First-principles data

According to r2SCAN, Ta3Pb (space group Pm-3n) has an enthalpy of formation of 0.2 eV atom⁻¹.

At the r2SCAN level, Rb3Cu3Co2S6 (space group C2) shows an enthalpy of formation of -0.8 eV atom⁻¹.

According to HSE06, RbBF4 (rubidium tetrafluoroborate) (space group I-4) has an enthalpy of formation of -3.1 eV atom⁻¹. In the lab, RbBF4 (Pnma) shows a formation enthalpy of -1880 kJ/mol.

At the r2SCAN level, Li2Pb2CuB4O10 (space group C2/c) shows an enthalpy of formation of -2.1 eV atom⁻¹.

At the r2SCAN+rVV10 level, Ba2ThSe6 (space group I4_1/amd) (ISPIN = 1) shows an enthalpy of formation of -1.8 eV atom⁻¹.

According to r2SCAN+rVV10, Cs2CdPdBr6 (space group Fm-3m) has an enthalpy of formation of -1.3 eV atom⁻¹.

At the r2SCAN level, CaNi2Al3 (space group P6/mmm) shows an enthalpy of formation of -0.5 eV atom⁻¹.

At the r2SCAN+rVV10 level, K6BiH2Br (space group Fm-3m) shows an enthalpy of formation of -0.7 eV atom⁻¹.

According to PBE, Sc3TiVSi5 (space group Ama2) has an enthalpy of formation of -0.7 eV atom⁻¹.

At the r2SCAN level, Ca2CrO3 (space group Immm) shows an enthalpy of formation of -2.8 eV atom⁻¹.

At the r2SCAN level, CdCrF6 (space group R-3) shows an enthalpy of formation of -2.7 eV atom⁻¹.

At the r2SCAN+U level, CaScMoO4 (space group Pnma) shows an enthalpy of formation of -3.1 eV atom⁻¹.

At the r2SCAN level, NaCrTiO4 (space group P2/c) shows an enthalpy of formation of -2.7 eV atom⁻¹.

At the PBE level, La4SbSe3 (space group Pm-3m) shows an enthalpy of formation of -1.8 eV atom⁻¹.

According to r2SCAN, MgTi2Cu2P4 (space group P-3m1) has an enthalpy of formation of -0.8 eV atom⁻¹.

At the PBE level, CaY (space group Pm-3m) shows an enthalpy of formation of 0.2 eV atom⁻¹.